Computed values

EuCmV₂O₈ in I4̄m2, #119
functional: r2SCAN
Eu 5d electron count per atom (filled states): 1.1
occupied Eu 5d band centre relative to the VBM: -3.19 eV
Eu 4f electron count per atom (filled states): 6.1
occupied Eu 4f band centre relative to the VBM: -1.27 eV
Cm 6d PDOS per atom integrated over occupied states: 1.1
ε_6d − E_VBM (Cm, occupied states): -3.20 eV

AuRhTe₄ in C2/m, #12
functional: r2SCAN+rVV10
interband contribution to ε_2 at 3 eV: 12
interband contribution to ε_2 at 5 eV: 5.3

NbV₃C₂P₂ in P3m1, #156
functional: r2SCAN
Nb 4d partial density of states at the Fermi level per eV per Nb atom: 0.42
V 3d partial density of states at the Fermi level per eV per V atom: 0.76
C 2p partial density of states at the Fermi level per eV per C atom: 0.072
P 3p partial density of states at the Fermi level per eV per P atom: 0.097

La₃Sc in I4/mmm, #139
functional: r2SCAN
colour parameter L*: 87
a*: 0.00
CIELAB yellow-blue coordinate b*: 1
colour coordinate C* (CIELAB): 1

MnRh4In3 in P4/mmm
functional: r2SCAN
mean Bader basin volume V_Bader of Mn: 11.2 Å3
mean Bader basin volume V_Bader of Rh: 17.9 Å3
mean Bader basin volume V_Bader of In: 14.6 Å3

Li2AuSn in F-43m
functional: r2SCAN
interband contribution to ε_2 at 0.5 eV: 19
interband contribution to ε_2 at 0.75 eV: 20
interband contribution to ε_2 at 1 eV: 8.8
interband contribution to ε_2 at 1.25 eV: 4.0
interband contribution to ε_2 at 1.5 eV: 2.4
interband contribution to ε_2 at 2 eV: 1.2

Cs₂KI₃ in P3̄m1, #164
functional: r2SCAN+rVV10
computed direct gap E_g^dir: 4.41 eV
computed energy gap including spin-orbit interaction: 4.10 eV

Na₄La₃BiS₈ in R3̄m, #166
functional: r2SCAN+rVV10
E_above_hull: 1 meV per atom
E_coh per atom: 4.60 eV per atom
mass density: 4.09 g cm⁻³
SOC-corrected formation energy: -1.799 eV per atom

Ti₂IrS₆ in C2/m, #12
functional: r2SCAN+rVV10
elastic constant C44: 27.2 GPa
elastic constant C55: 36.2 GPa
elastic constant C66: 20.8 GPa
elastic constant C15: 15.9 GPa
elastic constant C25: 5.4 GPa
elastic constant C35: 30.9 GPa

Na₃Ca₂TaO₆ in C2/m, #12
functional: r2SCAN shifted to the HSE06 gap
energy at which direct absorption first reaches 1 per micrometre: 6.23 eV
computed absorption onset energy minus bandgap: 0.28 eV
energy at which direct absorption first reaches 10 per micrometre: 6.36 eV
optical absorption coefficient for vertical transitions at a wavelength of 589 nm: 0.00 per μm
ideal solar cell efficiency for a 0.5 μm thick absorber with direct absorption only: 0.0 %

CaIr3P2 in C2/m
functional: r2SCAN
Ca 3d partial density of states at the Fermi level per eV per Ca atom: 0.16
Ir 5d partial density of states at the Fermi level per eV per Ir atom: 0.36
P 3p partial density of states at the Fermi level per eV per P atom: 0.17

Y₃Pt₄In₄ in Immm, #71
functional: r2SCAN
real part of the dielectric constant at a wavelength of 633 nm: -3.9
optical dielectric constant (imaginary part, 633 nm): 14